Calculated properties

According to r2SCAN+rVV10 with HSE06 band edges, a Cl dopant on an O site in C6H4CsNO3 in P2_1/c, no. 14 (site 4e at 0.14 0.49 0.16, in equilibrium with the phases into which the crystal would decompose) (remark: further charges may be stable) has a midgap formation energy of 2.80 eV.

According to DFT-r2SCAN, CsBeAsO4(100) surface in Pna2_1, no. 33 (terminated by a half-occupied layer of Cs2O2, with BeAs, 2 O, O, O, 2 O, BeAs and Cs2O2 beneath) has a Δz of surface O (positive away from the slab center) of -0.08 Å and a Δz of surface Cs (positive away from the slab center) of -0.10 Å.

According to DFT-r2SCAN, Li3Au(111) surface in Fm-3m, no. 225 (Li-terminated, with Li and Au beneath) has a work function Φ of 2.74 eV.

According to r2SCAN with HSE06 band edges, In on Ge's site in GeSi3 in P-4m2 has an acceptor ionization energy (0/-) of 0.04 eV and a (0/-) level's depth below the conduction band minimum of 0.89 eV.

According to r2SCAN+U, CrGeWO6(100) surface in P4_2nm, no. 102 (terminated by 3 O, with CrGeW beneath, from the bulk band edges) has an electron affinity χ of 4.84 eV.

According to DFT-r2SCAN, LaSi2P6(130) surface in Cmc2_1, no. 36 (terminated by 3 P, with LaSiP2, LaSiP, P, 3 P, P, LaP, P, LaSiP, Si2P2, SiP, P, SiP, P, SiP3, SiP3, P, SiP, P, SiP, Si2P2, LaSiP, P, LaP, P, 3 P, P, LaSiP, LaSiP2, 3 P and P beneath, from the bulk band edges) has an ionization potential (IP) of 4.83 eV.

At the DFT-HSE06 level, a Zn dopant on an Al site complexed with a S dopant on a N site in AlN shows a binding energy E_b (positive if bound) for S_N[+] + Zn_Al[0] -> (S_N-Zn_Al)[+] of 0.45 eV and a binding energy E_b (positive if bound) for S_N[+] + Zn_Al[-] -> (S_N-Zn_Al)[0] of 1.02 eV.

At the DFT-HSE06 level, O on As's site in Ca3Cu2Zn2As4 in P-3m1 (site 2d at 1/3 2/3 0.39) shows an acceptor ionization energy (0/-) of 0.00 eV and a (0/-) level's depth below the conduction band minimum of 0.67 eV.

At the DFT-HSE06 level, defect chalcopyrite ZnAl2Te4(100) surface (terminated by 2 Te, with ZnAl2 beneath, from the bulk band edges) shows an electron affinity χ of 3.90 eV.

According to DFT-r2SCAN, Ca2Ru3O8(110) surface in C2/m, no. 12 (O-terminated, with O and Ca beneath) has a surface energy γ of 1.08 J/m².

At the DFT-r2SCAN level, Ti2GaN MAX phase(10-10) surface (terminated by a half-occupied layer of N, with Ti2Ga beneath) shows a Δz of surface N (positive away from the slab center) of -0.15 Å.

According to r2SCAN+rVV10 with HSE06 band edges, interstitial Zr in ZrOTe in P4/nmm (in the growth that favours it most) (remark: further charges may be stable) has a midgap formation energy of 2.52 eV.

At the r2SCAN with HSE06 band edges level, an Ag dopant on a Ti site in rutile TiO2 shows a full width at half maximum of the emission band at 300 K for hole capture at charge -3 of 0.54 eV.

According to DFT-r2SCAN, FeCoSn2(100) surface in P2/m, no. 10 (terminated by a half-occupied layer of FeCo, with 3 Sn beneath) has an average surface stress (f_xx + f_yy)/2 (positive in tension) of 1.3 N/m.

According to r2SCAN with HSE06 band edges, a La dopant on a Ba site in Ba2Cu2Cd2S5 in C2/m, no. 12 (in the growth that favours it most) has a midgap formation energy of 1.19 eV.

At the r2SCAN with HSE06 band edges level, a N dopant on an O site in La3InO6 in Cmc2_1, no. 36 (site 4a at 0 0.47 0.73) (remark: further charges may be stable) shows an acceptor ionization energy (0/-) of 2.11 eV and a (0/-) level's depth below the conduction band minimum of 2.17 eV.

At the r2SCAN+rVV10 with HSE06 band edges level, a Sb dopant on a Te site in BiGaTe in Cm, no. 8 (site 2a at 0.25 0 0.68, in the growth that favours it most) shows a midgap formation energy of 0.41 eV.

According to DFT-r2SCAN, a S dopant on an O site complexed with a C dopant on a Si site in α-quartz SiO2 in P3_221, no. 154 (remark: C_Si–S_O can rearrange into a lower defect) has a binding energy E_b (positive if bound) for C_Si[0] + S_O[+] -> (C_Si-S_O)[+] of 1.42 eV and a binding energy E_b (positive if bound) for C_Si[0] + S_O[0] -> (C_Si-S_O)[0] of 0.97 eV.

According to r2SCAN+rVV10 with HSE06 band edges, a Br dopant on a Se site in 2H-MoSe2 (remark: The perfect crystal gains by a distortion that a defect or a carrier set off in another calculation, so it is probably unstable at 0 K, and these numbers are for the undistorted form) has a ZPL for capture of a valence-band hole (initial charge state 0) of 0.96 eV, a Franck-Condon shift d_FC for capture of a hole by a center of charge 0 of 0.11 eV, an average phonon energy ⟨ħω⟩ for hole trapping at a defect of charge 0 of 26 meV, a lower bound on the Huang–Rhys factor S for hole capture in charge state 0 of 4.2, a classical activation energy for non-radiative capture of a hole by the defect with charge 0 of 1.64 eV and a free-to-bound emission peak (radiative hole capture, initial q = 0) of 0.85 eV.

At the r2SCAN+rVV10 with HSE06 band edges level, a Hg-site vacancy in ordered Hg0.25Cd0.75Te in P-43m, no. 215 (remark: further charges may be stable) shows a number of unpaired electrons (q = +2) of 0.00, a number of unpaired electrons (q = -1) of 1 and a number of unpaired electrons (q = -2) of 0.00.

According to DFT-HSE06, Cu4Ga3AlSe8(10-1) surface in P1, no. 1 (Cu2Ga2Se4-terminated, with Cu2GaAlSe4 beneath, from the bulk band edges) has an electron affinity χ of 4.13 eV.

According to DFT-r2SCAN, Ca4ScZn5(110) surface in P4/mmm, no. 123 (Ca4ScZn5-terminated, with Ca4ScZn5 beneath) has a surface energy γ of 0.82 J/m².

According to DFT-HSE06, a Sb-site vacancy complexed with a Ga-site vacancy in GaSb (remark: v_Sb can rearrange into a lower defect) has a binding energy E_b (positive if bound) for p-type limit, E_F = E_v of 1.82 eV, a binding energy E_b (positive if bound) for E_F = E_v + E_g/2 of 1.72 eV and a binding energy E_b (positive if bound) for neutral defects of 2.33 eV.

According to r2SCAN+rVV10, a neutral H-site vacancy in C10H14Cl4CoN4 in C2/c, no. 15 (site 8f at 0.23 0.41 0.9, H-rich) has a formation enthalpy of 2.19 eV.